D019 Ti₃Ga, Mn on the Ti site (MnTi), 1 in 18; r2SCAN+rVV10 (remark: doubtful: the moment doesn't fit the electron count, so bands are partly filled on this k-mesh); net spin moment of the cell: 1.723 μB; largest spin moment on one atom: 3.514 μB
MgCdZnO₃ [#8], Ag on the Cd site (AgCd) (site 1 of 2), 16.7% Ag; r2SCAN meta-GGA; net spin moment of the cell: 1 μB; largest spin moment on one atom: 0.336 μB
Ge₅SiN₈ [#82], In on the Ge site (InGe) (site 2 of 2), 1 in 10; mBJ; net spin moment of the cell: 1 μB; largest spin moment on one atom: 0.551 μB
HfZrS₄ [#164], As on the S site (AsS) (next to 3 Hf), under +1.5% of biaxial strain in the (0001) plane, 1 in 16; DFT-LDA (remark: doubtful); net spin moment of the cell: 0.002 μB; largest spin moment on one atom: 0.000 μB